the aqueous cleavage of the Si-O bond of Si(OH)2-O in the ring Si(OH)2O(SiH2O)3 (a cluster model of SiO2) by H3PO4 (3 added explicit waters, c(etchant) = 1 mol/L, along the associative path) was studied in PBE0-D3(BJ)/SMD//B3LYP-D4 (remark: this method missed its lab check), where its Gibbs energy of the reactant complex relative to the separated reactants (25 °C) equals 18.1 kJ/mol, its Gibbs energy of the first transition state relative to the separated reactants (Si-O forms, 25 °C) equals 57.9 kJ/mol, its Gibbs energy of the first intermediate relative to the separated reactants (adduct, 25 °C) equals 48.4 kJ/mol, its Gibbs energy of the second transition state relative to the separated reactants (H transfer, 25 °C) equals 72.0 kJ/mol, its Gibbs energy of the second intermediate relative to the separated reactants (adduct, 25 °C) equals 65.0 kJ/mol and its Gibbs energy of the product complex relative to the separated reactants (25 °C) equals 21.3 kJ/mol.
A Zn atom (bonded to 4 O; 3.63 Å from the defect) at interstitial H (charge -1; as H on metal; nearest metals Ga at 1.6 Å, In at 2.4 Å, Zn at 2.9 Å, Ga at 2.9 Å and Ga at 3.0 Å) in amorphous multicomponent oxide with In, Ga and Zn cations in a mole ratio of 1:3:6 was studied in HSE06 on r2SCAN geometries (remark: such values missed their lab check; a learned potential made the glass; usually not the lowest form at this charge), where its quadrupole coupling C_Q of ⁶⁷Zn equals -17.9 MHz.
Within PBE0-D3(BJ) on r2SCAN+rVV10 geometries, the reaction Ta-O + H2O → Ta-OH + H-O of one molecule with one Ta-O bond in amorphous Ta2O5 (lowest found in a search over such bonds) (remark: barely checked against measurements; a learned potential made the glass; probably about 0.2 eV too low, to judge by coupled cluster on molecules; the search is unsure in glasses with a metal; the attacked bond doesn't fully break) is found to have a transition-state energy (relative to the free gas and the empty glass) of -0.23 eV.
the aqueous species Ga(C₁₀H₁₂N₂O₈)⁻ (distorted octahedral, singlet, ligand bound by 2 amine N and 4 carboxyl O; ligand, in any protonation state: ethylenediaminetetraacetate) was studied in B3LYP-D4/C-PCM with no outer waters, where its shortest bond length from Ga to the ligand's carboxyl O equals 1.958 Å, its longest bond length from Ga to the ligand's carboxyl O equals 1.992 Å and its bond length from Ga to the ligand's amine N equals 2.133 Å.